{"formula": "Al4Au2Sr", "sg": "Pnma, No. 62", "xc": "r²SCAN", "plasma frequency [eV]": 3.62, "rms Fermi velocity [×10⁵ m/s]": 5.83, "resistivity times mean free path [×10⁻¹⁶ Ω m²]": 24.1, "lowest plasma frequency [eV]": 1.95, "highest plasma frequency [eV]": 5.38, "resistivity times mean free path along best axis [×10⁻¹⁶ Ω m²]": 11.5}
{"formula": "BaPd2Sb2", "sg": "I4/mmm, No. 139", "xc": "r2SCAN+rVV10", "plasma frequency [eV]": 3.98, "rms Fermi velocity [×10⁵ m/s]": 6.31, "resistivity times mean free path [×10⁻¹⁶ Ω m²]": 21.0, "lowest plasma frequency [eV]": 3.09, "highest plasma frequency [eV]": 4.35, "resistivity times mean free path along best axis [×10⁻¹⁶ Ω m²]": 17.2}
{"formula": "RhRu2U", "sg": "P4/mmm, No. 123", "xc": "r²SCAN", "plasma frequency [eV]": 5.59, "rms Fermi velocity [×10⁵ m/s]": 5.21, "resistivity times mean free path [×10⁻¹⁶ Ω m²]": 8.64, "lowest plasma frequency [eV]": 5.21, "highest plasma frequency [eV]": 5.78, "resistivity times mean free path along best axis [×10⁻¹⁶ Ω m²]": 7.98}
{"formula": "YSc5Sb6", "sg": "C2/m", "xc": "r2SCAN+rVV10", "plasma frequency [eV]": 2.60, "rms Fermi velocity [×10⁵ m/s]": 6.94, "resistivity times mean free path [×10⁻¹⁶ Ω m²]": 51.4, "lowest plasma frequency [eV]": 2.55, "highest plasma frequency [eV]": 2.64, "resistivity times mean free path along best axis [×10⁻¹⁶ Ω m²]": 49.9}